{"formula": "beta-lithium gallate", "case": "bands: hse06, direction: fastest, kelvin: 300, field: 100, length: 50, alpha: 0.93", "xc": "ensemble Monte Carlo (on r²SCAN's valleys corrected by HSE06, with an input set by hand)", "remark": "with an input chosen by hand", "transient electron drift velocity averaged over the initial 50 nm at 100 kV/cm [10⁷ cm/s]": 0.92, "electron mobility parallel to the electric field (Monte Carlo) [cm²/(V s)]": 200}
{"formula": "chalcopyrite lithium indium selenide", "sg": "I-42d", "case": "bands: hse06, direction: fastest, kelvin: 300, field: 100, length: 50, alpha: 1.0", "xc": "ensemble Monte Carlo (on r²SCAN's valleys corrected by HSE06, with an input set by hand)", "remark": "with an input chosen by hand", "transient electron drift velocity averaged over the initial 50 nm at 100 kV/cm [10⁷ cm/s]": 1.83, "electron mobility parallel to the electric field (Monte Carlo) [cm²/(V s)]": 320}